Calculated properties

the third transition state in the aqueous oxidation of the Si-Si bond of SiF3-SiH2OH (a cluster model of silicon) by H2O2 (3 further explicit waters, etchant at 1 mol/L, multistep oxidation; at this point: 2 Si-O bonds form, Si-Si breaks, O-O breaks and H transfer) was studied in ωB97M-V/SMD//B3LYP-D4, where its Wiberg bond index of the Si–Si bond to the leaving group equals 0.65, its net atomic charge of the silicon centre from intrinsic atomic orbitals equals 1.74 e and its q_IAO(leaving Si) equals 0.76 e.
the second transition state in the aqueous oxidation of the Si-Si bond of Si(OH)2-Si on an edge of a ten-atom cage cut from silicon and capped with H, as on a (100) face (a cluster model of silicon) by H2O2 with NH3 (3 further explicit waters, etchant at 1 mol/L, its parts already together, multistep oxidation; at this point: Si-O forms, Si-Si breaks, O-O breaks and H transfer) was studied in ωB97M-V/SMD//B3LYP-D4, where its Wiberg bond index of the Si–Si bond to the leaving group equals 0.63, its net atomic charge of the silicon centre from intrinsic atomic orbitals equals 1.27 e and its q_IAO(leaving Si) equals -0.05 e.
Within ωB97M-V/SMD//B3LYP-D4, the third transition state in the aqueous oxidation of the Si-Si bond of SiF3-SiH3 (a cluster model of silicon) by H2O2 with F⁻ (3 further explicit waters, etchant at 1 mol/L, its parts already together, multistep oxidation; at this point: Si-O forms, Si-Si breaks, O-O breaks and H transfer) is found to have a Wiberg bond index of the Si–Si bond to the leaving group of 0.64, a net atomic charge of the silicon centre from intrinsic atomic orbitals of 1.72 e and a q_IAO(leaving Si) of 0.26 e.
the second transition state in the aqueous oxidation of the Si-Si bond of Si(OH)F-Si on an edge of a ten-atom cage cut from silicon and capped with H, as on a (100) face (a cluster model of silicon) by H2O2 with F⁻ (3 further explicit waters, etchant at 1 mol/L, its parts already together, multistep oxidation; at this point: Si-O forms, Si-Si breaks, O-O breaks and 3 H transfers) was studied in ωB97M-V/SMD//B3LYP-D4, where its Wiberg bond index of the Si–Si bond to the leaving group equals 0.63, its net atomic charge of the silicon centre from intrinsic atomic orbitals equals 1.31 e and its q_IAO(leaving Si) equals -0.07 e.
Within ωB97M-V/SMD//B3LYP-D4, the first intermediate in the aqueous cleavage of the Si-Si bond of SiF3-SiH(SiH3)2 (a cluster model of silicon) by OH⁻ (3 further explicit waters, etchant at 1 mol/L, associative path; at this point: adduct) is found to have a Wiberg bond index of the Si–Si bond to the leaving group of 0.84, a net atomic charge of the silicon centre from intrinsic atomic orbitals of 1.69 e, a q_IAO(leaving Si) of -0.10 e and a WBI(Si–O, new bond) of 0.70.
Within ωB97M-V/SMD//B3LYP-D4, the first reaction intermediate for OH⁻(aq) cleaving the Si-Si bond of SiF₃-SiH₂SiH₃ (a silicon cluster model) (3 further explicit waters, etchant at 1 mol/L, associative path; at this point: adduct) is found to have a Wiberg bond index of the Si–Si bond to the leaving group of 0.89, a net atomic charge of the silicon centre from intrinsic atomic orbitals of 1.66 e, a q_IAO(leaving Si) of 0.10 e and a WBI(Si–O, new bond) of 0.44.
Within ωB97M-V/SMD//B3LYP-D4, the first transition state in the aqueous oxidation of the Si-Si bond of Si(SiH3)2F-SiH3 (a cluster model of silicon) by H2SO5 (3 further explicit waters, etchant at 1 mol/L, its parts already together, multistep oxidation; at this point: Si-O forms and H transfer) (remark: the vibrations don't confirm a saddle) is found to have a Wiberg bond index of the Si–Si bond to the leaving group of 0.92, a net atomic charge of the silicon centre from intrinsic atomic orbitals of 0.61 e, a q_IAO(leaving Si) of 0.36 e and a Wiberg bond order of the Si–O bond being formed of 0.43.
Within ωB97M-V/SMD//B3LYP-D4, the first intermediate of Si-Si bond rupture in the silicon model cluster Si(SiH₃)(OH)₂-SiH₃ by F⁻ in water (2 further explicit waters, etchant at 1 mol/L, associative path; at this point: adduct) is found to have a Wiberg bond index of the Si–Si bond to the leaving group of 0.90, a net atomic charge of the silicon centre from intrinsic atomic orbitals of 1.16 e, a q_IAO(leaving Si) of 0.29 e and a WBI(Si–F, new bond) of 0.39.
the first intermediate in the aqueous cleavage of the Si-Si bond of SiH(OH)2-SiH3 (a cluster model of silicon) by HF with H3O⁺ (3 further explicit waters, etchant at 1 mol/L, its parts already together, associative path; at this point: adduct) was studied in ωB97M-V/SMD//B3LYP-D4, where its Wiberg bond index of the Si–Si bond to the leaving group equals 0.90, its net atomic charge of the silicon centre from intrinsic atomic orbitals equals 1.30 e, its q_IAO(leaving Si) equals 0.29 e and its WBI(Si–F, new bond) equals 0.41.